Calculated properties

Compound & Theory & Remark & Desorption rate constant at 200 °C, log10(k/s⁻¹) & Desorption rate constant at 300 °C, log10(k/s⁻¹) & Desorption rate constant at 400 °C, log10(k/s⁻¹) \\
\hline
HBr_ads on molybdenum (321) & detailed balance with unit sticking on r2SCAN+rVV10//rev-vdW-DF2 & the same calculation in rev-vdW-DF2 missed its lab check on binding energies & 7.8 & 9.0 & 9.8 \\